Calculated properties

FeSc2PuO8 in #65 was studied in r²SCAN+U, where its volume equals 12.1 Å³/atom. Within r²SCAN, Cs2PbV2O7 in #166 is found to have a Cs 5p orbital occupancy per atom of 5.9, a Cs 5p-band center vs. VBM (occupied states) of -6.72 eV, a Pb 6s orbital occupancy per atom of 1.9, a Pb 6s-band center vs. VBM (occupied states) of -4.70 eV, a Pb 6p orbital occupancy per atom of 0.8 and a Pb 6p-band center vs. VBM (occupied states) of -3.09 eV. SrIrPd2Al4 in R-3m was studied in r²SCAN, where its ε′(633 nm) equals -6.9 and its imaginary relative permittivity (2nk) at 633 nm equals 13. Cs3CeAc3Se8 in #166 was studied in r²SCAN+rVV10, where its Ac 5f orbital occupancy per atom equals 0.4, its Ac 5f-band center vs. VBM (occupied states) equals -1.80 eV, its Se 4p orbital occupancy per atom equals 4.7 and its Se 4p-band center vs. VBM (occupied states) equals -0.95 eV. Within r²SCAN, SrY7 in Fm-3m is found to have a net spin moment of 0.00 μB per atom. Within r²SCAN, Ni2Rh2Ir in #166 is found to have a Ni 3d PDOS at EF (states/eV/Ni atom) of 1.30, a Rh 4d PDOS at EF (states/eV/Rh atom) of 1.04 and an Ir 5d PDOS at EF (states/eV/Ir atom) of 1.01. Rh2CuSn in P4/mmm was studied in r²SCAN, where its absorptive part of the interband relative permittivity at 0.5 eV equals 37, its absorptive part of the interband relative permittivity at 0.75 eV equals 28, its absorptive part of the interband relative permittivity at 1 eV equals 32, its absorptive part of the interband relative permittivity at 1.25 eV equals 29, its absorptive part of the interband relative permittivity at 1.5 eV equals 26 and its absorptive part of the interband relative permittivity at 2 eV equals 20. Hf2ZrNbO in P4/mmm was studied in r²SCAN, where its EFG tensor eigenvalue Vzz for O equals 0.01 ×10²¹ V/m².